Calculated properties

Formula & Theory & Remark & Result \\
\hline
Sn(100) deposited on MgF2(101) & r2SCAN+rVV10 with HSE06 band edges & - & Φ_Bn 3.34 eV \\
Pm-3m PrMg(100)/I-42m Ag2ZnSnS4(001) interface & r2SCAN+rVV10 with HSE06 band edges & this method failed a lab check: a barrier's change between two metals on one substrate; 4f levels left out & Φ_Bn 0.43 eV; Φ_Bp 0.89 eV \\
Pnma PtSi(101) on Fdd2 Ag2O3(110) & r2SCAN+rVV10 with HSE06 band edges & this method failed a lab check: a barrier's change between two metals on one substrate & Φ_Bn 0.16 eV; Φ_Bp 1.54 eV \\
R32 Ni3Se2(10-11)/Ia-3 Gd2O3(110) interface & r2SCAN+rVV10 with HSE06 band edges & this method failed a lab check: a barrier's change between two metals on one substrate; 4f levels left out & Φ_Bn 2.71 eV; Φ_Bp 2.69 eV \\
Pnma ZrPtGe(100)/P2/c ScTaO4(11-1) interface & r2SCAN+rVV10 with HSE06 band edges & this method failed a lab check: a barrier's change between two metals on one substrate & Φ_Bn 1.02 eV; Φ_Bp 4.77 eV \\
TiSe2/ZrSe3 monolayer junction & r2SCAN+rVV10 with HSE06 band edges & this method failed a lab check: a barrier's change between two contacts, against spectra & Φ_Bn 0.825 eV; Φ_Bp 0.399 eV \\
Zn(0001) deposited on ZrSiO4(101) & r2SCAN+rVV10 with HSE06 band edges & - & Φ_Bn 2.61 eV \\
amorphous Lu0.9Ti0.1O1.55 on GaN & r2SCAN with hybrid band edges & a learned potential made the glass; this method failed a lab check: barrier for electrons & ΔE_c (insulator relative to the semiconductor) 1.41 eV \\
GdB2 on AlAs(001) & r2SCAN with HSE06 band edges & this method failed its lab check; 4f levels left out & Φ_Bn 1.15 eV; Φ_Bp 0.85 eV \\
AlGaN2(0001) contacted by ZrVSi & r2SCAN with HSE06 band edges & this method failed its lab check & Φ_Bn 0.82 eV; Φ_Bp 3.37 eV \\
InGaP2(001) contacted by Ru2B3 & r2SCAN with HSE06 band edges & this method failed its lab check & Φ_Bn 0.86 eV; Φ_Bp 0.88 eV \\
P6/mmm BaAg5(11-21)/Pnnm FeP2(010) interface & r2SCAN+rVV10 with HSE06 band edges & this method failed a lab check: a barrier's change between two metals on one substrate & Φ_Bn 0.34 eV; Φ_Bp 1.28 eV \\
Sb on O-terminated diamond(111) & r2SCAN with HSE06 band edges & this method failed its lab check & Φ_Bn 4.29 eV; Φ_Bp 1.01 eV \\
amorphous Zr0.7Mg0.3O1.7 on monolayer WS2 & r2SCAN with hybrid band edges & a learned potential made the glass; this method failed its lab check & ΔE_c (insulator relative to the semiconductor) 2.061 eV; ΔE_v (hole barrier) 1.567 eV \\
amorphous Nb0.7B0.3O2.2 on GaN & r2SCAN with hybrid band edges & a learned potential made the glass; this method failed a lab check: barrier for electrons & ΔE_c (insulator relative to the semiconductor) 0.746 eV \\
Pnma MoGe2(100) on P63/mmc BN(0001) & r2SCAN+rVV10 with HSE06 band edges & this method failed a lab check: a barrier's change between two metals on one substrate & Φ_Bn 3.34 eV; Φ_Bp 2.17 eV \\